Formula	Case	Method	Remark	new titanium–fluorine bond length in the product [Å]	new oxygen–hydrogen bond length in the product [Å]
rutile TiO₂(110) after surface fluorination to a terminal F coverage of 5.2/nm² and a bridging F coverage of 5.2/nm²	etch step *TiF + *O + HF(g) + H2O(g) → *TiF-F + *O-H + H2O(g) (HF splitting its H-F bond over TiF and O, with H2O as the proton's relay), in-plane supercell area: 1.15 nm2	r2SCAN+rVV10	sensitive to the slab's thickness; the surface is metastable, as it has a lower form	1.79	0.98